Simulation summary

With r²SCAN + SOC, we obtain for holes in Li6O(PO4)Cl (space group F-43m) (remark: The holes are so heavy that they may hop rather than move in bands, which the calculation assumes) an absolute Seebeck coefficient S(T = 600 K) at doping level N = 1e+18 cm⁻³ of 960 uV/K, an absolute Seebeck coefficient S(T = 600 K) at doping level N = 1e+19 cm⁻³ of 762 uV/K, an absolute Seebeck coefficient S(T = 600 K) at doping level N = 1e+20 cm⁻³ of 564 uV/K and an absolute Seebeck coefficient S(T = 600 K) at doping level N = 1e+21 cm⁻³ of 366 uV/K.
With r²SCAN + SOC, we obtain for p-type conduction in Ag5BiSe4 (space group #71) (remark: The undoped crystal's own electrons and holes change the coefficient by 10 μV/K or more up to 10¹⁹ per cm³ at 300 K, up to 10²⁰ at 600 K and up to 10²⁰ at 900 K, and the second set's often at heavier doping and lower temperature too. Those values, of which some even have their sign reversed, hang on the gap, and on giving electrons and holes the same relaxation time. r2SCAN usually makes a gap too narrow. HSE06 gives these bands a gap of 0.43 eV) an absolute Seebeck coefficient S(T = 600 K) at doping level N = 1e+18 cm⁻³ of -3 uV/K, an absolute Seebeck coefficient S(T = 600 K) at doping level N = 1e+19 cm⁻³ of 23 uV/K, an absolute Seebeck coefficient S(T = 600 K) at doping level N = 1e+20 cm⁻³ of 160 uV/K and an absolute Seebeck coefficient S(T = 600 K) at doping level N = 1e+21 cm⁻³ of 60 uV/K.
Calculations on electron transport in Hf(CN2)2 (space group #60) with r²SCAN + SOC yield an absolute Seebeck coefficient S(T = 600 K) at doping level N = 1e+18 cm⁻³ of -676 uV/K, an absolute Seebeck coefficient S(T = 600 K) at doping level N = 1e+19 cm⁻³ of -479 uV/K, an absolute Seebeck coefficient S(T = 600 K) at doping level N = 1e+20 cm⁻³ of -290 uV/K and an absolute Seebeck coefficient S(T = 600 K) at doping level N = 1e+21 cm⁻³ of -139 uV/K.
With r²SCAN + SOC, we obtain for electron transport in Zr3O3N2 (space group #63) an absolute Seebeck coefficient S(T = 600 K) at doping level N = 1e+18 cm⁻³ of -666 uV/K, an absolute Seebeck coefficient S(T = 600 K) at doping level N = 1e+19 cm⁻³ of -468 uV/K, an absolute Seebeck coefficient S(T = 600 K) at doping level N = 1e+20 cm⁻³ of -274 uV/K and an absolute Seebeck coefficient S(T = 600 K) at doping level N = 1e+21 cm⁻³ of -105 uV/K.
With HSE06 + SOC, we obtain for p-type conduction in montroydite (HgO) (space group #62) an absolute Seebeck coefficient S(T = 600 K) at doping level N = 1e+18 cm⁻³ of 753 uV/K, an absolute Seebeck coefficient S(T = 600 K) at doping level N = 1e+19 cm⁻³ of 555 uV/K, an absolute Seebeck coefficient S(T = 600 K) at doping level N = 1e+20 cm⁻³ of 359 uV/K and an absolute Seebeck coefficient S(T = 600 K) at doping level N = 1e+21 cm⁻³ of 174 uV/K.
Calculations on p-type conduction in BaSrZn2O2Te2 (space group #156) with r²SCAN + SOC yield an absolute Seebeck coefficient S(T = 600 K) at doping level N = 1e+18 cm⁻³ of 525 uV/K, an absolute Seebeck coefficient S(T = 600 K) at doping level N = 1e+19 cm⁻³ of 329 uV/K, an absolute Seebeck coefficient S(T = 600 K) at doping level N = 1e+20 cm⁻³ of 149 uV/K and an absolute Seebeck coefficient S(T = 600 K) at doping level N = 1e+21 cm⁻³ of 47 uV/K.
Calculations on p-type conduction in BaV2O6 (space group #12) with HSE06 + SOC (remark: The holes are so heavy that they may hop rather than move in bands, which the calculation assumes) yield an absolute Seebeck coefficient S(T = 600 K) at doping level N = 1e+18 cm⁻³ of 866 uV/K, an absolute Seebeck coefficient S(T = 600 K) at doping level N = 1e+19 cm⁻³ of 668 uV/K, an absolute Seebeck coefficient S(T = 600 K) at doping level N = 1e+20 cm⁻³ of 469 uV/K and an absolute Seebeck coefficient S(T = 600 K) at doping level N = 1e+21 cm⁻³ of 271 uV/K.
Calculations on electron transport in Sr2MgBiSb (space group #36) with r²SCAN + SOC (remark: The undoped crystal's own electrons and holes change the coefficient by 10 μV/K or more up to 10¹⁸ per cm³ at 900 K, and the second set's often at heavier doping and lower temperature too. Those values hang on the gap, and on giving electrons and holes the same relaxation time. r2SCAN usually makes a gap too narrow. HSE06 gives these bands a gap of 0.88 eV) yield an absolute Seebeck coefficient S(T = 600 K) at doping level N = 1e+18 cm⁻³ of -474 uV/K, an absolute Seebeck coefficient S(T = 600 K) at doping level N = 1e+19 cm⁻³ of -280 uV/K, an absolute Seebeck coefficient S(T = 600 K) at doping level N = 1e+20 cm⁻³ of -114 uV/K and an absolute Seebeck coefficient S(T = 600 K) at doping level N = 1e+21 cm⁻³ of -54 uV/K.
With HSE06 + SOC, we obtain for holes in Cu2BeSnS4 (space group I-42m) an absolute Seebeck coefficient S(T = 600 K) at doping level N = 1e+18 cm⁻³ of 636 uV/K, an absolute Seebeck coefficient S(T = 600 K) at doping level N = 1e+19 cm⁻³ of 438 uV/K, an absolute Seebeck coefficient S(T = 600 K) at doping level N = 1e+20 cm⁻³ of 248 uV/K and an absolute Seebeck coefficient S(T = 600 K) at doping level N = 1e+21 cm⁻³ of 109 uV/K.
Calculations on p-type conduction in ordered Cd0.2Zn0.8Se (space group #160) with r²SCAN + SOC yield an absolute Seebeck coefficient S(T = 600 K) at doping level N = 1e+18 cm⁻³ of 532 uV/K, an absolute Seebeck coefficient S(T = 600 K) at doping level N = 1e+19 cm⁻³ of 336 uV/K, an absolute Seebeck coefficient S(T = 600 K) at doping level N = 1e+20 cm⁻³ of 162 uV/K and an absolute Seebeck coefficient S(T = 600 K) at doping level N = 1e+21 cm⁻³ of 67 uV/K.
With HSE06 + SOC, we obtain for electron transport in Ba4SbPO (space group #107) an absolute Seebeck coefficient S(T = 600 K) at doping level N = 1e+18 cm⁻³ of -445 uV/K, an absolute Seebeck coefficient S(T = 600 K) at doping level N = 1e+19 cm⁻³ of -253 uV/K and an absolute Seebeck coefficient S(T = 600 K) at doping level N = 1e+20 cm⁻³ of -95 uV/K.
Calculations on p-type conduction in Ca2GeO4 (space group #70) with r²SCAN + SOC yield an absolute Seebeck coefficient S(T = 600 K) at doping level N = 1e+18 cm⁻³ of 763 uV/K, an absolute Seebeck coefficient S(T = 600 K) at doping level N = 1e+19 cm⁻³ of 564 uV/K, an absolute Seebeck coefficient S(T = 600 K) at doping level N = 1e+20 cm⁻³ of 368 uV/K and an absolute Seebeck coefficient S(T = 600 K) at doping level N = 1e+21 cm⁻³ of 179 uV/K.
With HSE06 + SOC, we obtain for electron transport in BiCuSCl2 (space group #63) an absolute Seebeck coefficient S(T = 600 K) at doping level N = 1e+18 cm⁻³ of -610 uV/K, an absolute Seebeck coefficient S(T = 600 K) at doping level N = 1e+19 cm⁻³ of -412 uV/K, an absolute Seebeck coefficient S(T = 600 K) at doping level N = 1e+20 cm⁻³ of -221 uV/K and an absolute Seebeck coefficient S(T = 600 K) at doping level N = 1e+21 cm⁻³ of -64 uV/K.
With HSE06 + SOC, we obtain for p-type conduction in Ag2CdSiTeSe3 (space group #8) an absolute Seebeck coefficient S(T = 600 K) at doping level N = 1e+18 cm⁻³ of 679 uV/K, an absolute Seebeck coefficient S(T = 600 K) at doping level N = 1e+19 cm⁻³ of 480 uV/K, an absolute Seebeck coefficient S(T = 600 K) at doping level N = 1e+20 cm⁻³ of 283 uV/K and an absolute Seebeck coefficient S(T = 600 K) at doping level N = 1e+21 cm⁻³ of 95 uV/K.
Calculations on p-type conduction in CoTaTe2 (space group #156) with HSE06 + SOC yield an absolute Seebeck coefficient S(T = 600 K) at doping level N = 1e+18 cm⁻³ of 555 uV/K, an absolute Seebeck coefficient S(T = 600 K) at doping level N = 1e+19 cm⁻³ of 414 uV/K, an absolute Seebeck coefficient S(T = 600 K) at doping level N = 1e+20 cm⁻³ of 224 uV/K and an absolute Seebeck coefficient S(T = 600 K) at doping level N = 1e+21 cm⁻³ of 62 uV/K.
Calculations on electron transport in NaGeTaO5 (space group #15) with HSE06 + SOC yield an absolute Seebeck coefficient S(T = 600 K) at doping level N = 1e+18 cm⁻³ of -562 uV/K, an absolute Seebeck coefficient S(T = 600 K) at doping level N = 1e+19 cm⁻³ of -365 uV/K, an absolute Seebeck coefficient S(T = 600 K) at doping level N = 1e+20 cm⁻³ of -185 uV/K and an absolute Seebeck coefficient S(T = 600 K) at doping level N = 1e+21 cm⁻³ of -81 uV/K.
Calculations on p-type conduction in Bi3ScSe6 (space group #11) with r²SCAN + SOC (remark: The undoped crystal's own electrons and holes change the coefficient by 10 μV/K or more up to 10¹⁹ per cm³ at 600 K and up to 10²⁰ at 900 K, and the second set's often at heavier doping and lower temperature too. Those values, of which some even have their sign reversed, hang on the gap, and on giving electrons and holes the same relaxation time. r2SCAN usually makes a gap too narrow. HSE06 gives these bands a gap of 0.56 eV) yield an absolute Seebeck coefficient S(T = 600 K) at doping level N = 1e+18 cm⁻³ of -47 uV/K, an absolute Seebeck coefficient S(T = 600 K) at doping level N = 1e+19 cm⁻³ of 305 uV/K, an absolute Seebeck coefficient S(T = 600 K) at doping level N = 1e+20 cm⁻³ of 186 uV/K and an absolute Seebeck coefficient S(T = 600 K) at doping level N = 1e+21 cm⁻³ of 67 uV/K.
Calculations on p-type conduction in La2Ta2O7F2 (space group #12) with HSE06 + SOC yield an absolute Seebeck coefficient S(T = 600 K) at doping level N = 1e+18 cm⁻³ of 734 uV/K, an absolute Seebeck coefficient S(T = 600 K) at doping level N = 1e+19 cm⁻³ of 536 uV/K, an absolute Seebeck coefficient S(T = 600 K) at doping level N = 1e+20 cm⁻³ of 337 uV/K and an absolute Seebeck coefficient S(T = 600 K) at doping level N = 1e+21 cm⁻³ of 138 uV/K.
With r²SCAN + SOC, we obtain for p-type conduction in BaMgF4 (space group #63) (remark: The holes are so heavy that they may hop rather than move in bands, which the calculation assumes) an absolute Seebeck coefficient S(T = 600 K) at doping level N = 1e+18 cm⁻³ of 900 uV/K, an absolute Seebeck coefficient S(T = 600 K) at doping level N = 1e+19 cm⁻³ of 702 uV/K, an absolute Seebeck coefficient S(T = 600 K) at doping level N = 1e+20 cm⁻³ of 504 uV/K and an absolute Seebeck coefficient S(T = 600 K) at doping level N = 1e+21 cm⁻³ of 308 uV/K.
Calculations on electron transport in K2CaV2O7 (space group #2) with r²SCAN + SOC (remark: The electrons are so heavy that they may hop rather than move in bands, which the calculation assumes) yield an absolute Seebeck coefficient S(T = 600 K) at doping level N = 1e+18 cm⁻³ of -802 uV/K, an absolute Seebeck coefficient S(T = 600 K) at doping level N = 1e+19 cm⁻³ of -603 uV/K, an absolute Seebeck coefficient S(T = 600 K) at doping level N = 1e+20 cm⁻³ of -404 uV/K and an absolute Seebeck coefficient S(T = 600 K) at doping level N = 1e+21 cm⁻³ of -205 uV/K.
With r²SCAN + SOC, we obtain for holes in PbSe2 (space group I4/mcm) (remark: The undoped crystal's own electrons and holes change the coefficient by 10 μV/K or more up to 10²⁰ per cm³ at 300 K, up to 10²⁰ at 600 K and up to 10²⁰ at 900 K, and the second set's often at heavier doping and lower temperature too. Those values, of which some even have their sign reversed, hang on the overlap, and on giving electrons and holes the same relaxation time. r2SCAN can close a real gap. HSE06 gives these bands no gap) an absolute Seebeck coefficient S(T = 600 K) at doping level N = 1e+18 cm⁻³ of -23 uV/K, an absolute Seebeck coefficient S(T = 600 K) at doping level N = 1e+19 cm⁻³ of -15 uV/K, an absolute Seebeck coefficient S(T = 600 K) at doping level N = 1e+20 cm⁻³ of 65 uV/K and an absolute Seebeck coefficient S(T = 600 K) at doping level N = 1e+21 cm⁻³ of 55 uV/K.
Calculations on p-type conduction in chalcopyrite LiGaTe2 with HSE06 + SOC yield an absolute Seebeck coefficient S(T = 600 K) at doping level N = 1e+18 cm⁻³ of 544 uV/K, an absolute Seebeck coefficient S(T = 600 K) at doping level N = 1e+19 cm⁻³ of 351 uV/K, an absolute Seebeck coefficient S(T = 600 K) at doping level N = 1e+20 cm⁻³ of 189 uV/K and an absolute Seebeck coefficient S(T = 600 K) at doping level N = 1e+21 cm⁻³ of 74 uV/K.
With HSE06 + SOC, we obtain for p-type conduction in Ba3NF3 (space group #11) an absolute Seebeck coefficient S(T = 600 K) at doping level N = 1e+18 cm⁻³ of 778 uV/K, an absolute Seebeck coefficient S(T = 600 K) at doping level N = 1e+19 cm⁻³ of 579 uV/K, an absolute Seebeck coefficient S(T = 600 K) at doping level N = 1e+20 cm⁻³ of 381 uV/K and an absolute Seebeck coefficient S(T = 600 K) at doping level N = 1e+21 cm⁻³ of 182 uV/K.
Calculations on p-type conduction in Ba3AsN (space group #12) with r²SCAN + SOC yield an absolute Seebeck coefficient S(T = 600 K) at doping level N = 1e+18 cm⁻³ of 484 uV/K, an absolute Seebeck coefficient S(T = 600 K) at doping level N = 1e+19 cm⁻³ of 293 uV/K, an absolute Seebeck coefficient S(T = 600 K) at doping level N = 1e+20 cm⁻³ of 144 uV/K and an absolute Seebeck coefficient S(T = 600 K) at doping level N = 1e+21 cm⁻³ of 99 uV/K.
Calculations on p-type conduction in PtSnSe4 (space group #12) with r²SCAN + SOC (remark: The undoped crystal's own electrons and holes change the coefficient by 10 μV/K or more up to 10¹⁹ per cm³ at 900 K, and the second set's often at heavier doping and lower temperature too. Those values hang on the gap, and on giving electrons and holes the same relaxation time. r2SCAN usually makes a gap too narrow. HSE06 gives these bands a gap of 0.99 eV) yield an absolute Seebeck coefficient S(T = 600 K) at doping level N = 1e+18 cm⁻³ of 504 uV/K, an absolute Seebeck coefficient S(T = 600 K) at doping level N = 1e+19 cm⁻³ of 315 uV/K, an absolute Seebeck coefficient S(T = 600 K) at doping level N = 1e+20 cm⁻³ of 144 uV/K and an absolute Seebeck coefficient S(T = 600 K) at doping level N = 1e+21 cm⁻³ of 58 uV/K.
Calculations on p-type conduction in KNaNdTaO5 (space group #129) with DFT-HSE06 yield an absolute Seebeck coefficient S(T = 600 K) at doping level N = 1e+18 cm⁻³ of 664 uV/K, an absolute Seebeck coefficient S(T = 600 K) at doping level N = 1e+19 cm⁻³ of 465 uV/K, an absolute Seebeck coefficient S(T = 600 K) at doping level N = 1e+20 cm⁻³ of 268 uV/K and an absolute Seebeck coefficient S(T = 600 K) at doping level N = 1e+21 cm⁻³ of 99 uV/K.
Calculations on electron transport in NaAsS2 (space group #14) with r²SCAN + SOC yield an absolute Seebeck coefficient S(T = 600 K) at doping level N = 1e+18 cm⁻³ of -585 uV/K, an absolute Seebeck coefficient S(T = 600 K) at doping level N = 1e+19 cm⁻³ of -388 uV/K, an absolute Seebeck coefficient S(T = 600 K) at doping level N = 1e+20 cm⁻³ of -200 uV/K and an absolute Seebeck coefficient S(T = 600 K) at doping level N = 1e+21 cm⁻³ of -60 uV/K.
Calculations on electron transport in Mg3WO6 (space group #148) with r²SCAN + SOC (remark: The electrons are so heavy that they may hop rather than move in bands, which the calculation assumes) yield an absolute Seebeck coefficient S(T = 600 K) at doping level N = 1e+18 cm⁻³ of -825 uV/K, an absolute Seebeck coefficient S(T = 600 K) at doping level N = 1e+19 cm⁻³ of -627 uV/K, an absolute Seebeck coefficient S(T = 600 K) at doping level N = 1e+20 cm⁻³ of -428 uV/K and an absolute Seebeck coefficient S(T = 600 K) at doping level N = 1e+21 cm⁻³ of -230 uV/K.
With r²SCAN + SOC, we obtain for p-type conduction in Li2AgSn2 (space group #141) (remark: The undoped crystal's own electrons and holes change the coefficient by 10 μV/K or more up to 10²¹ per cm³ at 300 K, up to 10²¹ at 600 K and up to 10²¹ at 900 K, and the second set's often at heavier doping and lower temperature too. Those values hang on the overlap, and on giving electrons and holes the same relaxation time. r2SCAN can close a real gap) an absolute Seebeck coefficient S(T = 600 K) at doping level N = 1e+18 cm⁻³ of 10 uV/K, an absolute Seebeck coefficient S(T = 600 K) at doping level N = 1e+19 cm⁻³ of 10 uV/K, an absolute Seebeck coefficient S(T = 600 K) at doping level N = 1e+20 cm⁻³ of 10 uV/K and an absolute Seebeck coefficient S(T = 600 K) at doping level N = 1e+21 cm⁻³ of 9 uV/K.
With r²SCAN + SOC, we obtain for electron transport in As2TeSe2 (space group #12) (remark: The undoped crystal's own electrons and holes change the coefficient by 10 μV/K or more up to 10¹⁹ per cm³ at 900 K, and the second set's often at heavier doping and lower temperature too. Those values hang on the gap, and on giving electrons and holes the same relaxation time. r2SCAN usually makes a gap too narrow. HSE06 gives these bands a gap of 0.91 eV) an absolute Seebeck coefficient S(T = 600 K) at doping level N = 1e+18 cm⁻³ of -490 uV/K, an absolute Seebeck coefficient S(T = 600 K) at doping level N = 1e+19 cm⁻³ of -299 uV/K, an absolute Seebeck coefficient S(T = 600 K) at doping level N = 1e+20 cm⁻³ of -130 uV/K and an absolute Seebeck coefficient S(T = 600 K) at doping level N = 1e+21 cm⁻³ of -72 uV/K.
With HSE06 + SOC, we obtain for holes in Cd4SeS3 (space group R3m) an absolute Seebeck coefficient S(T = 600 K) at doping level N = 1e+18 cm⁻³ of 533 uV/K, an absolute Seebeck coefficient S(T = 600 K) at doping level N = 1e+19 cm⁻³ of 336 uV/K, an absolute Seebeck coefficient S(T = 600 K) at doping level N = 1e+20 cm⁻³ of 156 uV/K and an absolute Seebeck coefficient S(T = 600 K) at doping level N = 1e+21 cm⁻³ of 65 uV/K.
Calculations on electron transport in AgCSO3F3 (space group #148) with HSE06 + SOC yield an absolute Seebeck coefficient S(T = 600 K) at doping level N = 1e+18 cm⁻³ of -607 uV/K, an absolute Seebeck coefficient S(T = 600 K) at doping level N = 1e+19 cm⁻³ of -408 uV/K, an absolute Seebeck coefficient S(T = 600 K) at doping level N = 1e+20 cm⁻³ of -211 uV/K and an absolute Seebeck coefficient S(T = 600 K) at doping level N = 1e+21 cm⁻³ of -47 uV/K.